{"formula": "reactant complex of the gas-phase ligand exchange Ti(N(CH3)2)2Cl2 + Al(CH3)3 → Ti(N(CH3)2)2(CH3)Cl + Al(CH3)2Cl", "case": "spin multiplicity 1", "xc": "ωB97X-D3(BJ)", "scissile Ti–Cl bond distance [Å]": 2.24, "Mayer bond order for the titanium–chlorine bond that undergoes cleavage in the reaction": 1.15, "scissile Al–C bond distance [Å]": 2.06, "Mayer bond order for the aluminum–carbon bond that undergoes cleavage in the reaction": 0.71, "Ti-C internuclear distance for the bond formed in going from reactants to products [Å]": 2.46, "Mayer bond order of the Ti–C bond formed in the reaction": 0.52}
{"formula": "the gas-phase abstraction Ti(CH3)Cl3 + SiCl3 → Ti(CH3)Cl2 + SiCl4", "xc": "ωB97X-D3(BJ)", "length of the first reactant's titanium–chlorine bond undergoing reaction [Å]": 2.17, "MBO(Ti–Cl) for the reacting bond in the first reactant": 1.15, "Hirshfeld charge of Ti in the first reactant [e]": 0.45}